Formula & Space group & System & Theory & Result \\
\hline
HfSi3C2Ge2 & P-4m2 & - & OFR2 & density of states within about 0.2 eV of the Fermi level 0.316 states/eV per atom \\
Al$_{5}$FeRe$_{4}$ & P4/mmm, #123 & - & DFT-LDA & density of states within about 0.2 eV of the Fermi level 1.056 states/eV per atom \\
V$_{4}$Ti$_{3}$Nb$_{2}$ & P$\bar{3}$m1, #164 & - & TASK & density of states within about 0.2 eV of the Fermi level 1.169 states/eV per atom \\
Sn$_{2}$Ga$_{5}$ & C2/m, #12 & - & DFT (PBEsol) & density of states within about 0.2 eV of the Fermi level 0.388 states/eV per atom \\
Ir$_{2}$NiSe$_{4}$ & C2/m, #12 & - & r2SCAN meta-GGA & density of states within about 0.2 eV of the Fermi level 0.722 states/eV per atom \\
Mo$_{4}$TaTi & Cmmm, #65 & - & r2SCAN meta-GGA & density of states within about 0.2 eV of the Fermi level 0.557 states/eV per atom \\
CrRu2Ir6 & C2/m & +1.6% biaxial strain in the (001) plane & DFT (PBEsol) & density of states within about 0.2 eV of the Fermi level 0.929 states/eV per atom; energy relative to the unstrained cell 15.46 meV/atom; mean in-plane stress, positive in tension 10.78 GPa \\
Cr$_{6}$O & P$\bar{3}$1m, #162 & - & HSE06 hybrid DFT & density of states within about 0.2 eV of the Fermi level 0.370 states/eV per atom \\
Pd$_{4}$La$_{2}$P$_{3}$ & I$\bar{4}$m2, #119 & - & HISS+SOC & density of states within about 0.2 eV of the Fermi level 0.184 states/eV per atom \\
GePbC & I4$_{1}$md, #109 & - & TASK & density of states within about 0.2 eV of the Fermi level 0.421 states/eV per atom \\
Sn$_{5}$InAg & P4/mmm, #123 & - & r2SCAN meta-GGA & density of states within about 0.2 eV of the Fermi level 0.507 states/eV per atom \\
Sn$_{3}$Pd$_{4}$Au$_{2}$ & P$\bar{1}$, #2 & - & OFR2 & density of states within about 0.2 eV of the Fermi level 0.416 states/eV per atom \\
SrPtGa6 & P4/mmm & - & optB88-vdW & density of states within about 0.2 eV of the Fermi level 0.322 states/eV per atom \\
CuUP$_{2}$ & P4/nmm, #129 & - & PBEsol+SOC & density of states within about 0.2 eV of the Fermi level 1.376 states/eV per atom; largest spin moment on one atom 1.491 μB; largest orbital moment on one atom, in size 1.734 μB \\
GaPt$_{2}$PdSc$_{4}$ & R$\bar{3}$m, #166 & uniaxially strained by +1.5% along [0001] & HISS & density of states within about 0.2 eV of the Fermi level 0.456 states/eV per atom \\
Cd$_{2}$Au$_{2}$ScY & P4/mmm, #123 & -1.5% (110) biaxial strain & SCAN & density of states within about 0.2 eV of the Fermi level 0.423 states/eV per atom \\